Calculated properties

Si2N2O (Cmc21), vacancy of Si next to interstitial H, charge -2, spin 1/2, about C1 symmetry, nucleus: H with 1 O at 1.01 Å, part of the defect, 2.55 Å from the atom with the most spin by PBEsol on HSE06 geometries → isotropic component of the ¹H hyperfine tensor -0.12 MHz, electron–nuclear dipolar coupling A<sub>dip</sub> of ¹H (A∥ = A<sub>iso</sub> + 2A_dip) 2.70 MHz, net unpaired spin inside the atomic Voronoi polyhedron 0.003 electrons
β-Si<sub>3</sub>N<sub>4</sub>, H<sub>i</sub>–H<sub>i</sub> pair, charge -1, spin 1/2, about Cs symmetry, nucleus: H with 1 H at 0.74 Å, part of the defect, 2.84 Å from the atom with the most spin, mean of 2 alike by HSE06 (remark: this charge is never the stable one) → isotropic component of the ¹H hyperfine tensor -0.31 MHz, electron–nuclear dipolar coupling A<sub>dip</sub> of ¹H (A∥ = A<sub>iso</sub> + 2A_dip) 2.08 MHz, net unpaired spin inside the atomic Voronoi polyhedron 0.000 electrons
monoclinic ordered Hf<sub>0.5</sub>Zr<sub>0.5</sub>O<sub>2</sub> (#7), H<sub>i</sub>–V<sub>O</sub> pair, polar orthorhombic phase, Hf and Zr in alternate (001) planes, charge -2, spin 1/2, on the O site with 1 Hf and 2 Zr at a mean 2.11 Å, about C1 symmetry, nucleus: H with 2 Zr at 1.99 to 2.10 Å and 1 Hf at 2.02 Å, part of the defect, 1.99 Å from the atom with the most spin by PBEsol on HSE06 geometries → isotropic component of the ¹H hyperfine tensor -17.5 MHz, electron–nuclear dipolar coupling A<sub>dip</sub> of ¹H (A∥ = A<sub>iso</sub> + 2A_dip) 7.90 MHz, net unpaired spin inside the atomic Voronoi polyhedron 0.109 electrons
alpha-quartz SiO<sub>2</sub>, H<sub>i</sub>–F<sub>O</sub> pair, charge -1, spin 1/2, about C1 symmetry, nucleus: H with 2 Si at 1.63 to 1.82 Å, part of the defect, 1.82 Å from the atom with the most spin by DD-PBE0 on HSE06 geometries (remark: this charge is never the stable one) → isotropic component of the ¹H hyperfine tensor 409 MHz, electron–nuclear dipolar coupling A<sub>dip</sub> of ¹H (A∥ = A<sub>iso</sub> + 2A_dip) 3.20 MHz, net unpaired spin inside the atomic Voronoi polyhedron 0.240 electrons
monoclinic HfO<sub>2</sub> (#14), H<sub>i</sub>–V<sub>O</sub> pair, charge -2, spin 1/2, on the O site with 4 Hf at a mean 2.20 Å, about C1 symmetry, nucleus: H with 3 Hf at 1.96 to 2.49 Å and 1 O at 2.21 Å, part of the defect, 3.56 Å from the atom with the most spin by r²SCAN on HSE06 geometries → isotropic component of the ¹H hyperfine tensor 5.04 MHz, electron–nuclear dipolar coupling A<sub>dip</sub> of ¹H (A∥ = A<sub>iso</sub> + 2A_dip) 2.02 MHz, net unpaired spin inside the atomic Voronoi polyhedron 0.012 electrons
4H-SiC, H<sub>i</sub>–V<sub>Si</sub> pair, 4H polytype, charge -2, spin 1/2, on the quasi-cubic site of Si, about C1 symmetry, nucleus: H with 1 C at 1.10 Å, part of the defect, 2.56 Å from the atom with the most spin by r²SCAN on HSE06 geometries → isotropic component of the ¹H hyperfine tensor 2.35 MHz, electron–nuclear dipolar coupling A<sub>dip</sub> of ¹H (A∥ = A<sub>iso</sub> + 2A_dip) 3.97 MHz, net unpaired spin inside the atomic Voronoi polyhedron 0.018 electrons
tetragonal SrTiO3 (I4/mcm), vacancy of Sr next to interstitial H, charge 0, spin 1/2, about C1 symmetry, nucleus: H with 1 O at 0.97 Å, part of the defect, 3.6 Å from the atom with the most spin by r²SCAN on HSE06 geometries (remark: this charge is never the stable one; some of the distortion may be the host's own) → isotropic component of the ¹H hyperfine tensor 0.01 MHz, electron–nuclear dipolar coupling A<sub>dip</sub> of ¹H (A∥ = A<sub>iso</sub> + 2A_dip) 1.23 MHz, net unpaired spin inside the atomic Voronoi polyhedron -0.001 electrons
wurtzite GaN (P63mc), vacancy of Ga next to interstitial H, charge -1, spin 1/2, about C1 symmetry, nucleus: H with 1 N at 1.03 Å, part of the defect, 2.76 Å from the atom with the most spin by DD-PBE0 on HSE06 geometries → isotropic component of the ¹H hyperfine tensor 0.39 MHz, electron–nuclear dipolar coupling A<sub>dip</sub> of ¹H (A∥ = A<sub>iso</sub> + 2A_dip) 3.52 MHz, net unpaired spin inside the atomic Voronoi polyhedron 0.004 electrons
baddeleyite (ZrO<sub>2</sub>), H<sub>i</sub>–F<sub>i</sub> pair, charge -1, spin 1/2, about C1 symmetry, nucleus: H with 1 O at 0.97 Å and 1 Zr at 2.43 Å, part of the defect, 2.43 Å from the atom with the most spin by DD-PBE0 on HSE06 geometries (remark: this charge is never the stable one) → isotropic component of the ¹H hyperfine tensor 10.1 MHz, electron–nuclear dipolar coupling A<sub>dip</sub> of ¹H (A∥ = A<sub>iso</sub> + 2A_dip) 2.25 MHz, net unpaired spin inside the atomic Voronoi polyhedron 0.013 electrons
argutite (GeO<sub>2</sub>), H<sub>i</sub>–N<sub>O</sub> pair, charge +1, spin 1/2, about Cs symmetry, nucleus: H with 1 O at 0.99 Å, part of the defect, 2.85 Å from the atom with the most spin by r²SCAN on HSE06 geometries → isotropic component of the ¹H hyperfine tensor 1.04 MHz, electron–nuclear dipolar coupling A<sub>dip</sub> of ¹H (A∥ = A<sub>iso</sub> + 2A_dip) 2.86 MHz, net unpaired spin inside the atomic Voronoi polyhedron 0.000 electrons
alpha-Al<sub>2</sub>O<sub>3</sub> (#167), H<sub>i</sub>–Si<sub>Al</sub> pair, charge -1, spin 1/2, about C3 symmetry, nucleus: H with 1 Si at 1.41 Å and 1 Al at 1.77 Å, part of the defect, 1.41 Å from the atom with the most spin by PBEsol on HSE06 geometries → isotropic component of the ¹H hyperfine tensor 18.1 MHz, electron–nuclear dipolar coupling A<sub>dip</sub> of ¹H (A∥ = A<sub>iso</sub> + 2A_dip) 4.45 MHz, net unpaired spin inside the atomic Voronoi polyhedron 0.009 electrons
MgO, H<sub>i</sub>–H<sub>i</sub> pair, charge -1, spin 1/2, about D2h symmetry, nucleus: H with 1 H at 1.21 Å and 4 Mg at 1.76 to 2.04 Å, part of the defect and with the most spin, mean of 2 alike by DD-PBE0 on HSE06 geometries (remark: this charge is never the stable one) → isotropic component of the ¹H hyperfine tensor 622 MHz, electron–nuclear dipolar coupling A<sub>dip</sub> of ¹H (A∥ = A<sub>iso</sub> + 2A_dip) 3.03 MHz, net unpaired spin inside the atomic Voronoi polyhedron 0.337 electrons
monoclinic InGaZnO<sub>4</sub> (#10), H<sub>i</sub>–Zn<sub>Ga</sub> pair, Ga and Zn ordered in rows, charge +1, spin 1/2, about C1 symmetry, nucleus: H with 1 O at 0.97 Å, part of the defect, 3.55 Å from the atom with the most spin by PBEsol on HSE06 geometries → isotropic component of the ¹H hyperfine tensor -0.13 MHz, electron–nuclear dipolar coupling A<sub>dip</sub> of ¹H (A∥ = A<sub>iso</sub> + 2A_dip) 0.71 MHz, net unpaired spin inside the atomic Voronoi polyhedron 0.000 electrons
zinc-blende SiGe (F-43m), interstitial H next to interstitial O, an ordered alloy, charge 0, spin 1/2, about Cs symmetry, nucleus: H with 1 Si at 1.52 Å, part of the defect, 4.59 Å from the atom with the most spin by DD-PBE0 on HSE06 geometries (remark: this charge is never the stable one) → isotropic component of the ¹H hyperfine tensor 0.09 MHz, electron–nuclear dipolar coupling A<sub>dip</sub> of ¹H (A∥ = A<sub>iso</sub> + 2A_dip) 0.51 MHz, net unpaired spin inside the atomic Voronoi polyhedron 0.005 electrons
tetragonal HfSiO<sub>4</sub> (#141), H<sub>i</sub>–V<sub>O</sub> pair, charge 0, spin 1/2, about Cs symmetry, nucleus: H with 1 Si at 1.47 Å and 1 Hf at 2.33 Å, part of the defect, 2.8 Å from the atom with the most spin by r²SCAN on HSE06 geometries (remark: this charge is never the stable one) → isotropic component of the ¹H hyperfine tensor -21.5 MHz, electron–nuclear dipolar coupling A<sub>dip</sub> of ¹H (A∥ = A<sub>iso</sub> + 2A_dip) 17.3 MHz, net unpaired spin inside the atomic Voronoi polyhedron 0.203 electrons